First-principles data

IGZO (No. 10), lithium atom occupying a zinc lattice site next to a fluorine atom occupying an oxygen lattice site, Ga and Zn ordered in rows, charge +2, spin 1, on the O site with 3 In and 1 Zn at a mean 2.12 Å, about C1 symmetry, nucleus: F with 1 Li at 2.04 Å and 3 In at 2.29 to 2.33 Å, part of the defect, 2.79 Å from the atom with the most spin by r²SCAN on HSE06 geometries (remark: in a test radical the isotropic part was over 25% off the all-electron value) => Fermi contact hyperfine constant for ¹⁹F -1.83 MHz, ¹⁹F dipolar hyperfine coupling T (A∥ = A_iso + 2T) -5.10 MHz
hafnon (hafnium silicate), fluorine atom occupying an oxygen lattice site, charge 0, spin 1/2, about Cs symmetry, nucleus: F with 2 Hf at 2.09 to 2.24 Å and 1 O at 2.39 Å, part of the defect, 2.56 Å from the atom with the most spin by r²SCAN on HSE06 geometries (remark: this charge is never the stable one; in a test radical the isotropic part was over 25% off the all-electron value) => Fermi contact hyperfine constant for ¹⁹F -1.73 MHz, ¹⁹F dipolar hyperfine coupling T (A∥ = A_iso + 2T) 1.51 MHz
4H-silicon carbide (No. 186), silicon vacancy next to a fluorine atom occupying a carbon lattice site, 4H polytype, charge +2, spin 3/2, on the hexagonal site of Si and the quasi-cubic site of C, about Cs symmetry, nucleus: F with 2 Si at 1.89 to 1.90 Å, part of the defect, 3.29 Å from the atom with the most spin by PBEsol on HSE06 geometries (remark: a state with opposed spins is lower; not HSE06's ground state; in a test radical the isotropic part was over 25% off the all-electron value) => Fermi contact hyperfine constant for ¹⁹F 1.91 MHz, ¹⁹F dipolar hyperfine coupling T (A∥ = A_iso + 2T) 4.44 MHz
silicon, interstitial oxygen next to interstitial fluorine, charge 0, spin 1/2, about Cs symmetry, nucleus: F with 1 Si at 1.63 Å, part of the defect, 2.4 Å from the atom with the most spin by DD-PBE0 on HSE06 geometries (remark: this charge is never the stable one) => Fermi contact hyperfine constant for ¹⁹F 218 MHz, ¹⁹F dipolar hyperfine coupling T (A∥ = A_iso + 2T) 29.3 MHz, local spin population from Voronoi analysis 0.029 electrons
α-quartz silica, interstitial fluorine next to an aluminum atom occupying a silicon lattice site, charge +1, spin 1/2, about C1 symmetry, nucleus: F with 1 O at 1.41 Å, part of the defect, 2.98 Å from the atom with the most spin by DD-PBE0 on HSE06 geometries (remark: a lower, rearranged state exists; HSE06, which gave the structure, may spread the hole too far) => Fermi contact hyperfine constant for ¹⁹F -4.11 MHz, ¹⁹F dipolar hyperfine coupling T (A∥ = A_iso + 2T) 1.50 MHz, local spin population from Voronoi analysis -0.002 electrons
gallium nitride, interstitial fluorine next to the gallium vacancy, charge -1, spin 1/2, about C1 symmetry, nucleus: F with 1 N at 1.44 Å, part of the defect, 2.51 Å from the atom with the most spin by HSE (remark: in a test radical the isotropic part was over 25% off the all-electron value) => Fermi contact hyperfine constant for ¹⁹F 80.5 MHz, ¹⁹F dipolar hyperfine coupling T (A∥ = A_iso + 2T) 36.3 MHz
carbon (No. 227), substitutional fluorine, charge -1, spin 1, about C3v symmetry, nucleus: F with 1 C at 1.33 Å, part of the defect, 2.02 Å from the atom with the most spin by DD-PBE0 on HSE06 geometries => Fermi contact hyperfine constant for ¹⁹F -70.5 MHz, ¹⁹F dipolar hyperfine coupling T (A∥ = A_iso + 2T) -50.2 MHz, local spin population from Voronoi analysis 0.129 electrons
monoclinic hafnia (No. 14), interstitial fluorine next to a carbon atom occupying an oxygen lattice site, charge 0, spin 1/2, on the O site with 3 Hf at a mean 2.08 Å, about C1 symmetry, nucleus: F with 3 Hf at 2.17 to 2.45 Å and 1 O at 2.48 Å, part of the defect, 2.53 Å from the atom with the most spin by DD-PBE0 on HSE06 geometries (remark: a lower, rearranged state exists) => Fermi contact hyperfine constant for ¹⁹F 151 MHz, ¹⁹F dipolar hyperfine coupling T (A∥ = A_iso + 2T) 35.3 MHz, local spin population from Voronoi analysis 0.028 electrons
alpha-Al2O3 (R-3c), F on O's site, charge 0, spin 1/2, about C2 symmetry, nucleus: F with 2 Al at 1.78 Å, part of the defect, 2.5 Å from the atom with the most spin by r²SCAN on HSE06 geometries (remark: this charge is never the stable one; in a test radical the isotropic part was over 25% off the all-electron value) => Fermi contact hyperfine constant for ¹⁹F 2063 MHz, ¹⁹F dipolar hyperfine coupling T (A∥ = A_iso + 2T) 128 MHz
rutile titanium dioxide, fluorine atom occupying an oxygen lattice site, charge 0, spin 1/2, about Cs symmetry, nucleus: F with 3 Ti at 2.08 to 2.14 Å, part of the defect, 2.08 Å from the atom with the most spin by r²SCAN on HSE06 geometries (remark: in a test radical the isotropic part was over 25% off the all-electron value) => Fermi contact hyperfine constant for ¹⁹F 6.13 MHz, ¹⁹F dipolar hyperfine coupling T (A∥ = A_iso + 2T) 9.48 MHz
bixbyite indium(III) oxide, interstitial fluorine next to a fluorine atom occupying an oxygen lattice site, charge +1, spin 1/2, about C1 symmetry, nucleus: F with 3 In at 2.16 to 2.31 Å, 1 O at 2.39 Å and 1 F at 2.41 Å, part of the defect, 2.39 Å from the atom with the most spin by HSE (remark: in a test radical the isotropic part was over 25% off the all-electron value) => Fermi contact hyperfine constant for ¹⁹F 27.0 MHz, ¹⁹F dipolar hyperfine coupling T (A∥ = A_iso + 2T) 66.9 MHz
monoclinic zirconium dioxide (No. 14), fluorine atom occupying an oxygen lattice site, charge 0, spin 1/2, on the O site with 3 Zr at a mean 2.09 Å, about C1 symmetry, nucleus: F with 3 Zr at 2.19 to 2.28 Å and 1 O at 2.49 Å, part of the defect, 2.22 Å from the atom with the most spin by DD-PBE0 on HSE06 geometries => Fermi contact hyperfine constant for ¹⁹F 5.91 MHz, ¹⁹F dipolar hyperfine coupling T (A∥ = A_iso + 2T) 6.51 MHz, local spin population from Voronoi analysis 0.011 electrons
rutile SnO2 (P42/mnm), F on O's site next to a vacancy of Sn, charge -2, spin 1/2, about C1 symmetry, nucleus: F with 2 Sn at 2.05 to 2.07 Å, part of the defect, 4.54 Å from the atom with the most spin by DD-PBE0 on HSE06 geometries => Fermi contact hyperfine constant for ¹⁹F -0.10 MHz, ¹⁹F dipolar hyperfine coupling T (A∥ = A_iso + 2T) 0.79 MHz, local spin population from Voronoi analysis 0.000 electrons
HfZrO4 (Pc), F on O's site next to a vacancy of O, polar orthorhombic phase, Hf and Zr in alternate (001) planes, charge 0, spin 1/2, on the O site with 2 Hf and 1 Zr at a mean 2.11 Å and the O site with 2 Hf and 2 Zr at a mean 2.19 Å, about C1 symmetry, nucleus: F with 2 Hf at 2.19 to 2.28 Å, 1 Zr at 2.31 Å and 1 O at 2.50 Å, part of the defect, 5.12 Å from the atom with the most spin by r²SCAN on HSE06 geometries (remark: in a test radical the isotropic part was over 25% off the all-electron value) => Fermi contact hyperfine constant for ¹⁹F 9.60 MHz, ¹⁹F dipolar hyperfine coupling T (A∥ = A_iso + 2T) 2.34 MHz
Si2N2O (Cmc21), F on O's site next to interstitial H, charge -1, spin 1/2, about Cs symmetry, nucleus: F with 2 Si at 1.90 to 1.94 Å, part of the defect, 1.9 Å from the atom with the most spin by HSE (remark: this charge is never the stable one; in a test radical the isotropic part was over 25% off the all-electron value) => Fermi contact hyperfine constant for ¹⁹F 288 MHz, ¹⁹F dipolar hyperfine coupling T (A∥ = A_iso + 2T) 130 MHz
beta-gallium(III) oxide (No. 12), nitrogen atom occupying an oxygen lattice site next to a fluorine atom occupying an oxygen lattice site, charge +1, spin 1/2, on the O site with 3 Ga at a mean 1.91 Å and the O site with 3 Ga at a mean 1.87 Å, about C1 symmetry, nucleus: F with 2 Ga at 1.92 to 2.17 Å, part of the defect, 2.89 Å from the atom with the most spin by PBEsol on HSE06 geometries (remark: in a test radical the isotropic part was over 25% off the all-electron value) => Fermi contact hyperfine constant for ¹⁹F -6.59 MHz, ¹⁹F dipolar hyperfine coupling T (A∥ = A_iso + 2T) 6.45 MHz
zinc blende SiGe, interstitial fluorine next to the germanium vacancy, an ordered alloy, charge -2, spin 1/2, about Cs symmetry, nucleus: F with 1 Si at 1.62 Å, part of the defect, 2.77 Å from the atom with the most spin by r²SCAN on HSE06 geometries (remark: rough, as it's sensitive to the k-mesh; in a test radical the isotropic part was over 25% off the all-electron value) => Fermi contact hyperfine constant for ¹⁹F 25.7 MHz, ¹⁹F dipolar hyperfine coupling T (A∥ = A_iso + 2T) 12.4 MHz